DFT results

crystal	space group	case	theory	remark	result
splitting of surface-bound NO into adsorbed nitrogen and oxygen atoms on Ir(100)	-	-	rev-vdW-DF2	-	transition-state N–O bond length for the bond being broken 1.64 Å; magnitude of the TS imaginary frequency with the slab atoms held fixed 398 cm^-1; net Bader charge of the adsorbate at the transition state -1.02 e; zero-point energy correction to the forward activation energy -0.05 eV
Y–O bond cleavage by H3PO4 in the yttrium silicate cluster model Y(OH)2(H2O)-OSi(OH)3 in aqueous solution	-	3 extra explicit H2O, [etchant] = 1 M, incoming ligand coordinates to the metal first	ωB97M-V/SMD//B3LYP-D4	this method missed its lab check; includes the metal's uptake of water; the metal may hold too few waters; forms with a further bridge, which can be much lower, were left out	ΔE_elec of the product complex vs. separated reactants -207.9 kJ/mol
GaN	-	Ca_Ga–Mn_Ga pair, M_tot = 2 μ_B at q = +1, M_tot = 3 μ_B at q = 0	HSE06	such values missed their lab check	ΔE_rel at q = +1, initial geometry q = 0 0.64 eV; Huang–Rhys factor for lattice relaxation after the charge-state change 0 → +1, evaluated in charge state +1 12; ħΩ (charge +1, +1/0 configuration coordinate) 50 meV; ΔE_rel at q = 0, initial geometry q = +1 0.75 eV; Huang–Rhys factor for lattice relaxation after the charge-state change +1 → 0, evaluated in charge state 0 14; ħΩ (charge 0, +1/0 configuration coordinate) 50 meV
AlN	-	Zr_Al center, charge 0, spin 1/2, about Cs symmetry, nucleus: Al with 4 N at 1.85 to 1.90 Å, 3.2 Å from the atom with the most spin, mean of 2 alike	HSE06	the sign means little, as η is near 1	quadrupole coupling constant C_Q(²⁷Al) 2.25 MHz; quadrupole asymmetry parameter 0.97
rutile SnO2	P42/mnm	Cr on Sn's site, charge -1, spin 3/2, about D2h symmetry, nucleus: Cr with 6 O at 2.02 to 2.03 Å, part of the defect and with the most spin	DD-PBE0 on HSE06 geometries	transition-metal guests' couplings missed their lab check; the orbital term is left out, and may be large	isotropic ⁵³Cr hyperfine coupling constant 31.3 MHz; chromium-53 anisotropic hyperfine coupling T (A∥ = a_iso + 2T) 1.07 MHz
the reaction Mo(CH2CHCH2)Cp(CO)2* → Mo(cyclo[CCHCHCHCH])(CH2CHCH2)(CO)2* + H* on Mo(321) precovered with 1.8 (Cp) per nm²	-	1.67 nm² cell	harmonic transition-state theory on r²SCAN+rVV10//rev-vdW-DF2	the same calculation in rev-vdW-DF2 missed its lab check on clean surfaces' barriers; may be too fast, as any rise to the separated fragments isn't counted	decadic logarithm of the reactive sticking coefficient at 300 °C in the absence of blocking by the layer 0.0
the gas-phase reaction W(CO)5(NMe3) → W(CO)5 + NMe3	-	-	a collision-limit estimate on ωB97M-V//PBE0-D3(BJ)	not checked against measurements	common logarithm of an upper bound on the high-pressure-limit rate constant in s⁻¹ at 200 °C 2.2; common logarithm of an upper bound on the high-pressure-limit rate constant in s⁻¹ at 300 °C 5.1; common logarithm of an upper bound on the high-pressure-limit rate constant in s⁻¹ at 400 °C 7.0
Ge	Fd-3m	Cu interstitial at the 90° Shockley partial dislocation, Burgers vector 1/6⟨112⟩, line along ⟨110⟩, glide plane (111), core structure: glide set, with the single-period reconstruction, one defect per 16.1 Å of line	HSE06 on r²SCAN geometries	not checked against measurements; an electronic state is unsure	thermodynamically stable defect charge state at the core, midgap Fermi level -1 e; thermodynamically stable defect charge state in bulk, midgap Fermi level 1 e; Fermi level above the bulk VBM at which the defect at the core changes between charge states +1 and -1 0.30 eV
the aqueous cleavage of the Si-Si bond of SiH-Si at a corner of a ten-atom cage cut from silicon and capped with H, as on a (111) face (a cluster model of silicon) by HF with H3O⁺	-	3 further explicit waters, etchant at 1 mol/L, its parts already together, direct path with no adduct	LC-ωPBE-D3(BJ)/SMD//B3LYP-D4	this method missed its lab check; the change with temperature is unreliable	log10(k_Eyring/s⁻¹) per bond at 80 °C with 1 mol/L pre-associated etchant -14.2
A-La2O3	-	Y_La–V_O pair, charge -2, on the O site with 6 La at 2.73 Å, atom: Y with 5 O at 2.22 to 2.53 Å, part of the defect	HSE06 ΔSCF on r²SCAN geometries	such values missed their lab check, which had only other elements; less sure, as charge may have moved towards the hole	Y 3d BE shift referenced to the yttrium-on-lanthanum defect with charge 0 -1.67 eV
two α-In2Se3-type In2S3 layers, the upper one fourfold side down and the lower one fourfold side up, sliding from AcBbA BcCaB to AcBbA CaAbC stacking	-	under 8 GPa of vertical compressive stress, atomic planes lettered upward, capitals mark anions	optB86b-vdW	not checked against measurements; a layer's own planes slip at some shifts, so it may keep its form only by symmetry	lattice constant (fixed at the monolayer value) 3.882 Å; electrostatic potential step change (top − bottom, in vacuum) -86.4 mV; half the magnitude of the change in 2D out-of-plane polarization on switching 0.383 pC/m
monoclinic ZrO2	P2_1/c	C_O–Cl_O pair, charge 0, spin 1/2, on the O site with 4 Zr at a mean 2.21 Å and the O site with 3 Zr at a mean 2.09 Å, about C1 symmetry, nucleus: Zr with 6 O at 2.03 to 2.22 Å and 1 Cl at 2.44 Å, 4.71 Å from the atom with the most spin	PBEsol on HSE06 geometries	this charge is never the stable one; the sign means little, as η is near 1	quadrupolar coupling constant of ⁹¹Zr -23.0 MHz
interstitial hydrogen near the HfO2/Si(001) heterointerface	-	0.1 Å into the amorphous HfO2 from interface 2, the lower (001) face of Si against HfO2, bonded to 2 Si at charge +1, bonded to 1 Si at charge -1	HISS	one site in one model; the same calculation in HSE06 missed its lab check	+1/-1 CTL with respect to the VBM of Si 0.65 eV
atomic N adsorbed on β-Si3N4(0001) with 6.0 Cl and 6.0 NH per nm²	-	coverage 0.67 per nm²	r²SCAN+rVV10	at best metastable, as a reacted form is lower in r2SCAN+rVV10; a bond of the surface opens	surface preparation energy (distortion to the adsorption geometry) 4.14 eV; interaction energy between the distorted adsorbate and distorted surface -5.17 eV; nonlocal vdW term of the adsorption energy -0.12 eV; change in vibrational zero-point energy (ZPE) due to adsorption 0.12 eV; highest harmonic vibrational frequency of the adsorbate 1350 cm^-1
non-crystalline In-Zn oxide of metal composition In:Zn = 5:1	-	O atom (neighbours Zn at 1.99 Å (which has 4 O), In at 2.10 Å (5 O), In at 2.20 Å (5 O), In at 2.38 Å (5 O); 3.97 Å from the defect) at an O vacancy (charge +2; the missing O was bonded to 4 In; nearest metals In at 2.2 Å, In at 2.2 Å, In at 2.4 Å, In at 2.4 Å and In at 3.0 Å), broadened by 1 eV, energy scale aligned to the experimental peak of ZnO	LAK with a full core hole on r²SCAN geometries	such values missed their lab check; a learned potential made the glass	leading-edge position of the O K-edge XAS at σ_abs = 0.25 Mb 531.42 eV; E_centroid (O K-edge XAS, 528–548 eV) 538.07 eV; location of the 1st of 3 maxima in the O K-edge absorption cross-section 533.3 eV; O K-edge XAS peak position (peak 2 of 3) 538.3 eV; O K-edge XANES peak position (peak 3 of 3) 540.7 eV
rutile (TiO2)	-	F_O–Mg_Ti pair, charge 0, spin 1/2, about C1 symmetry, nucleus: Mg with 1 F at 2.01 Å and 5 O at 2.02 to 2.06 Å, part of the defect, 2.06 Å from the atom with the most spin	HSE06	this charge is never the stable one; the isotropic part lacks core polarization	A_iso(²⁵Mg) 2.53 MHz; axial component b of the ²⁵Mg hyperfine tensor (A_∥ = A_iso + 2b) -0.28 MHz
O solute at the fcc Al Σ3 (112)[1-10] STGB	-	interstitial occupancy, solute areal density of 2.56×10¹⁴ cm⁻²	PBEsol + Landauer transport	the same calculation in r2SCAN missed its lab check on pure metals' clean boundaries; may not be converged	segregation-induced change in GB specific resistance 0.135 fΩ m²; Sharvin-corrected specific resistance 0.431 fΩ m²; average reflection probability R 39.2 %; ballistic Landauer conductance per unit area 0.9095 ×10¹⁵ S/m²
gas-phase dissociative electron attachment e⁻ + SeCl(NEt2) → SeCl⁻ + NEt2	-	-	r²SCAN-D4//ωB97X-D3(BJ)	not checked against measurements	thermochemical threshold at 0 K -0.17 eV
NbN	P-6m2	dissolved Pt, rich limits set by the pure elements or spontaneous vacancies, ignoring other compounds	optB86b-vdW on r²SCAN geometries	the same calculation in r2SCAN missed its lab check	activation energy for Nb-vacancy-mediated diffusion at equilibrium under Nb-rich conditions, referenced to the most stable site 5.92 eV; equilibrium E_a for N-vacancy-assisted diffusion from the ground-state site, Nb-rich 6.55 eV; equilibrium E_a for Nb-vacancy-assisted diffusion from the ground-state site, N-rich 3.25 eV; activation energy for N-vacancy-mediated diffusion at equilibrium under N-rich conditions, referenced to the most stable site 14.56 eV
non-crystalline Ga-Zn oxide of metal composition Ga:Zn = 2:1	-	O atom (bonded to 2 Ga and 1 Zn; 3.07 Å from the defect) at an O vacancy holding one H (charge +1; as H on metal; the missing O was bonded to 3 Ga; nearest metals Ga at 1.6 Å, Ga at 2.2 Å, Ga at 2.7 Å, Zn at 3.2 Å and Ga at 3.5 Å)	LAK on r²SCAN geometries	such values missed their lab check; a learned potential made the glass	nuclear quadrupole coupling constant C_Q of ¹⁷O 4.78 MHz
non-crystalline In-Ga oxide of metal composition In:Ga = 1:5	-	In atom (bonded to 5 O; 2.56 Å from the defect) at interstitial H (charge +1; as a hydroxyl; nearest metals Ga at 2.4 Å, In at 2.6 Å, Ga at 2.7 Å, Ga at 2.9 Å and Ga at 3.0 Å)	r2SCAN	not checked against measurements; a learned potential made the glass; without the cell's charged background, about 0.2 eV higher per unit of positive charge; with the core hole its sign may differ	initial-state contribution to the In 1s binding energy shift from the average over In atoms in the defect-free film 0.37 eV; initial-state In 1s core-level shift (CLS) from the same atom's binding energy in the pristine structure 0.14 eV
bixbyite In2O3	-	N_O center, M_tot = 2 μ_B at q = +3, M_tot = 1 μ_B at q = +2	r2SCAN	this method missed its lab check	E(3+/2+) - E_VBM 0.48 eV; E_CBM - E(3+/2+) 1.19 eV
gaseous La(OH)(OiPr)	-	name: hydroxo(isopropoxo)lanthanum	ωB97M-V//ωB97X-D3(BJ)	not checked against measurements	adiabatic electron affinity (EA_a) 0.63 eV
ligand-transfer intermediate in the gas-phase reaction Ti(CH3)Cl3 + AlH(CH3)2 → TiH(CH3)Cl2 + Al(CH3)2Cl	-	singlet state, after bond formation but before bond cleavage	ωB97X-D3(BJ)	-	relative entropy at 298 K and 1 bar (vs. separated reactants) -174.5 J/(mol K); Ti–Al distance for the extra bond between the two reactants 2.98 Å; Ti-Al Mayer bond order (extra bond between the reactants) 0.22; Hirshfeld fragment charge (first reactant) -0.02 e
elementary step SiH3CH3(ads) → SiH2CH3(ads) + H(ads) on PF3-precovered (2.9 nm⁻²) δ-Ni2Si(100) with Ni termination, indexed in the b < a < c setting	-	cell cross-section 1.05 nm^2	harmonic transition-state theory on r²SCAN+rVV10//rev-vdW-DF2	the same calculation in rev-vdW-DF2 missed its lab check on clean surfaces' barriers; it may split as it lands; the layer rearranges into a higher form than its reference, and a lower one may exist	log10(k_1/s⁻¹), forward step, T = 200 °C 10.8; log10(k_1/s⁻¹), forward step, T = 300 °C 11.3; log10(k_1/s⁻¹), forward step, T = 400 °C 11.6
interstitial Cu at the Σ3 (111)[1-10] symmetric tilt grain boundary in rock-salt TiN	-	1 solute atom per 0.70 nm²	r2SCAN	not checked against measurements; the fracture surfaces are metastable	solute-induced change in the work of separation per solute atom in the Rice-Wang model, lowest-energy site on either fracture surface (negative = embrittling) -7.50 eV; segregation-induced change in ideal work of fracture per unit area, solute at its most stable site on either fracture surface -1.72 J/m^2; FS segregation energy of the solute from an interstitial site in bulk TiN, minimum-energy site on either fracture surface (negative = bound) -7.66 eV
2H-MoS2	P63/mmc	F on S's site next to interstitial H, 2H polytype, at the measured lattice, charge -1, Cs symmetry, local vibrational mode: the 3rd highest of 4	PBEsol	-	harmonic vibrational frequency 799 cm^-1
amorphous 5:1:3 indium-gallium-zinc oxide	-	Zn atom (bonded to 5 O at 1.97 to 2.26 Å), pristine, quenched model 6	r2SCAN	such values missed their lab check; a learned potential made the glass	C_Q(⁶⁷Zn) 22.4 MHz; η (EFG) 0.29
Os	P6_3/mmc	suspended (0001)-oriented film, 1.08 nm in thickness,, slab of 5 atomic layers, ordered Cl adlayer (7.7 atoms/nm²) on the top surface	RPBE on rescaled r²SCAN geometries	this method missed its lab check on elements' work functions	work function Φ averaged over both faces 5.05 eV
adsorbate-free θ-phase TaN(0001) with Ta as the top layer	-	ordered monolayer of the phosphonic acid C4H11O3P (R-PO(OH)2 → RPO3H* + ½ H2, R = butyl), areal density 3.36 nm⁻², 1-molecule supercell	BEEF-vdW on rev-vdW-DF2 geometries	not checked against measurements; the uncoated surface has a lower, rebuilt form; a packing that reacted further is lower, so the layer may not last	average reaction energy per adsorbate (uncoated surface and gas as reference, negative = favourable) -2.62 eV
HfAl2O5 (amorphous)	-	reaction Al-O + HCl → Al-Cl + H-O of one molecule with one Al-O bond, in the product state after cleavage of one typical Al–O bond (length 1.68 Å, Al–O–Al angle 139°, Al center bound to 4 O, departing O to 2 Al)	r²SCAN+rVV10	a learned potential made the glass; other bonds change too; the molecule falls apart with no barrier; the attacked bond doesn't fully break	partial charge of the attacked aluminum from Bader analysis 2.50 e; QTAIM charge of the leaving O atom -1.55 e; net atomic charge of the molecule's Cl from Bader analysis -0.78 e; q_Bader(transferred H) 0.67 e
α-quartz GeO2	P3121	F on O's site next to a vacancy of O, charge 0, spin 1/2, about C1 symmetry, nucleus: O with 2 Ge at 1.73 to 1.79 Å, 1.79 Å from the atom with the most spin	r²SCAN on HSE06 geometries	this charge is never the stable one; in a test radical the isotropic part was over 25% off the all-electron value	a_iso(¹⁷O) -62.3 MHz; axial component of the ¹⁷O hyperfine tensor, (A∥ − A_iso)/2 -8.96 MHz